Computed values

We ran DFT-r2SCAN on La on Al's site next to Si on Al's site in α-Al2O3 (space group R-3c) (in its lowest form at each charge) (remark: not checked against measurements) and found that its lowest principal elastic dipole moment at charge -1 and E<sub>F</sub> = E<sub>v</sub> (positive sign: defect expands the lattice) is 29.3 eV, its intermediate principal component of the defect elastic dipole in charge state -1, Fermi energy at the valence-band maximum, positive for a defect that expands the host is 50.9 eV and its most positive principal value of the elastic dipole tensor for charge state -1, Fermi level pinned at the VBM (positive for an expansive defect) is 57.2 eV. We ran DFT-r2SCAN on Te on As's site next to a vacancy of Ga in zinc-blende GaAs (space group F-43m) (in its lowest form at each charge) (remark: the spin is unsure) and found that its P<sub>min</sub> (q = 0), lowest principal value of the elastic dipole tensor P<sub>ij</sub> (P > 0 for expansion) is -3.1 eV, its P<sub>2</sub> (q = 0), elastic dipole tensor eigenvalue with P<sub>1</sub> ≤ P<sub>2</sub> ≤ P<sub>3</sub> (positive for expansion) is -3.1 eV and its largest principal value of the elastic dipole tensor in charge state 0 (positive for lattice expansion) is 1.7 eV. We ran DFT-HSE06 on O on C's site next to S on C's site in 4H-SiC (space group P63mc) (in its lowest form at each charge) (remark: not checked against measurements) and found that its lowest principal elastic dipole moment at charge +1 and E<sub>F</sub> = E<sub>v</sub> (positive sign: defect expands the lattice) is 6.7 eV, its intermediate principal component of the defect elastic dipole in charge state +1, Fermi energy at the valence-band maximum, positive for a defect that expands the host is 11.8 eV and its most positive principal value of the elastic dipole tensor for charge state +1, Fermi level pinned at the VBM (positive for an expansive defect) is 30.7 eV. We ran DFT-r2SCAN on the (Fe<sub>Ga</sub>–H<sub>i</sub>) defect complex in GaN (in its lowest form at each charge) (remark: not checked against measurements) and found that its lowest principal elastic dipole moment at charge +1 and E<sub>F</sub> = E<sub>v</sub> (positive sign: defect expands the lattice) is 6.6 eV, its intermediate principal component of the defect elastic dipole in charge state +1, Fermi energy at the valence-band maximum, positive for a defect that expands the host is 10.0 eV and its most positive principal value of the elastic dipole tensor for charge state +1, Fermi level pinned at the VBM (positive for an expansive defect) is 10.0 eV. We ran DD-r2SCAN on Nb on Hf's site next to S on O's site in monoclinic HfO2 (space group P21/c) (in its lowest form at each charge) (remark: the supercell may bias an open shell's anisotropy; not checked against measurements) and found that its P<sub>min</sub> (q = 0), lowest principal value of the elastic dipole tensor P<sub>ij</sub> (P > 0 for expansion) is -4.4 eV, its P<sub>2</sub> (q = 0), elastic dipole tensor eigenvalue with P<sub>1</sub> ≤ P<sub>2</sub> ≤ P<sub>3</sub> (positive for expansion) is 5.0 eV and its largest principal value of the elastic dipole tensor in charge state 0 (positive for lattice expansion) is 20.0 eV. When interstitial Br in rhombohedral LaAlO3 (space group R-3c) (in the lowest form on its migration path) is calculated with DFT-PBEsol (remark: rough, as the host's stress is far from linear; a rival form or path lies close; not checked against measurements), the lowest principal elastic dipole moment at charge -1 and E<sub>F</sub> = E<sub>v</sub> (positive sign: defect expands the lattice) is 21.1 eV, the intermediate principal component of the defect elastic dipole in charge state -1, Fermi energy at the valence-band maximum, positive for a defect that expands the host is 48.4 eV and the most positive principal value of the elastic dipole tensor for charge state -1, Fermi level pinned at the VBM (positive for an expansive defect) is 50.3 eV. We ran DFT-r2SCAN on the (F<sub>O</sub>–Zr<sub>Si</sub>) defect complex in α-quartz O<sub>2</sub>Si (space group No. 154) (in its lowest form at each charge) (remark: not checked against measurements) and found that its lowest principal elastic dipole moment at charge +1 and E<sub>F</sub> = E<sub>v</sub> (positive sign: defect expands the lattice) is -2.2 eV, its intermediate principal component of the defect elastic dipole in charge state +1, Fermi energy at the valence-band maximum, positive for a defect that expands the host is 2.3 eV and its most positive principal value of the elastic dipole tensor for charge state +1, Fermi level pinned at the VBM (positive for an expansive defect) is 7.3 eV. We ran DD-r2SCAN on the (Bi<sub>Si</sub>–Zn<sub>Si</sub>) defect complex in Si (in its lowest form at each charge) and found that its P<sub>min</sub> (q = 0), lowest principal value of the elastic dipole tensor P<sub>ij</sub> (P > 0 for expansion) is 5.7 eV, its P<sub>2</sub> (q = 0), elastic dipole tensor eigenvalue with P<sub>1</sub> ≤ P<sub>2</sub> ≤ P<sub>3</sub> (positive for expansion) is 11.7 eV and its largest principal value of the elastic dipole tensor in charge state 0 (positive for lattice expansion) is 13.1 eV.